First-principles data

[HSE06@PBE] HfO2 in Pca21, (100) surface, 7.8 Å film: calculated E_g (direct) = 5.927 eV; vs experimental value: bulk HfO2 (phase not stated): smallest direct gap 5.9 eV
[PBEsol] AlTi2C MAX phase in P63/mmc, No. 194, silicon substituting for aluminum, 1/8 substitution: density of states within about 0.4 eV of the Fermi energy = 0.391 states/eV per atom
[r2SCAN] monoclinic TiZrFe2Bi2Pb2O12 in C2, No. 5 (remark: not the ground state; doubtful): electron band mass = 1.33 m_e
[r2SCAN] tetragonal Cu2As in P4/nmm, No. 129: calculated E_g = 0.0 eV
[SevenNet-l3i5+D3(BJ) (machine-learned potential)] triclinic In2PO5 in P-1, No. 2: enthalpy of formation = -1.9 eV atom⁻¹
[RPBE] WMoSi4 in C2/m, (100) surface, 7.8 Å film: density of states within about 0.2 eV of the Fermi energy = 0.531 states/eV per atom
[LDA] MgSiO3 ilmenite, (11-20)-oriented surface, 9.4-Å-thick slab: average distance from each atom to its closest neighbor = 1.767 Å, z_max − z_min of the slab's atomic positions = 8.997 Å, minimum interatomic distance = 1.609 Å
[HSE06] HfTiO4, (001) film, about 7 Å thick (on the ordered crystal's own axes), with Te for the outermost O: ionization potential (IP) = 5.4 eV